the Σ11 (113)[1-10] symmetric tilt grain boundary in rock-salt TiC by r²SCAN -> closest C-C approach 1.40 Å, shortest carbon-titanium distance 2.04 Å, closest Ti-Ti approach 2.96 Å
Σ27 (115)[1-10] symmetric tilt grain boundary in rock-salt TaC by r²SCAN -> closest C-C approach 1.48 Å, shortest carbon-tantalum distance 2.05 Å, closest Ta-Ta approach 2.96 Å
the (20-25) twin boundary in WC-type WC by r²SCAN (remark: a lower structure may exist) -> closest C-C approach 1.52 Å, shortest carbon-tungsten distance 2.03 Å, closest W-W approach 2.77 Å
Σ7 (111) twist grain boundary in diamond-cubic C by r²SCAN -> d_min(C-C) 1.44 Å